Computed values

Formula & Space group & Case & Method & Remark & Result \\
\hline
hexagonal La$_2$O$_3$ & - & ($\mathrm{Sr_{La}}$–$\mathrm{Zr_{La}}$) defect complex, charge 0, atom: Sr with 7 O at 2.42 to 2.97 Å, part of the defect & r2SCAN ΔSCF & such values missed their lab check, which had only other elements & Sr 3d core-level shift with respect to Sr_La in the -1 charge state 0.27 eV; Sr 3d BE shift due to initial-state effects, relative to the Sr-on-La defect at q = -1 0.25 eV; final-state relaxation contribution to the Sr 3d BE shift (reference: Sr on the La sublattice at charge -1) 0.02 eV \\
ordered Hf$_{0.5}$Zr$_{0.5}$O$_2$ & Pc, monoclinic & ($\mathrm{Sr_{Hf}}$–$\mathrm{V_{O}}$) defect complex, polar orthorhombic phase, Hf and Zr in alternate (001) planes, charge -2, on the O site with 2 Hf at 2.04 to 2.13 Å and 1 Zr at 2.17 Å, atom: Sr with 7 O at 2.34 to 2.96 Å, part of the defect & HSE06 ΔSCF on r2SCAN geometries & such values missed their lab check, which had only other elements & Sr 3d core-level shift with respect to Sr_Hf in the -2 charge state 0.13 eV \\
monoclinic ZrO2 & P21/c & F on O's site next to Sr on Zr's site, charge -1, on the O site with 3 Zr at 2.05 to 2.16 Å, atom: Sr with 6 O at 2.28 to 2.45 Å and 1 F at 2.31 Å, part of the defect & r2SCAN ΔSCF & such values missed their lab check, which had only other elements & Sr 3d core-level shift with respect to Sr_Zr in the -2 charge state 0.46 eV; Sr 3d BE shift due to initial-state effects, relative to the Sr-on-Zr defect at q = -2 0.41 eV; final-state relaxation contribution to the Sr 3d BE shift (reference: Sr on the Zr sublattice at charge -2) 0.05 eV \\
rhombohedral perovskite LaAlO$_3$ & - & ($\mathrm{Sr_{La}}$–$\mathrm{V_{O}}$) defect complex, charge +1, atom: Sr with 11 O at 2.58 to 2.79 Å and 3 Al at 3.20 to 3.26 Å, part of the defect & HSE06 ΔSCF on r2SCAN geometries & such values missed their lab check, which had only other elements & Sr 3d core-level shift with respect to Sr_La in the -1 charge state 0.41 eV \\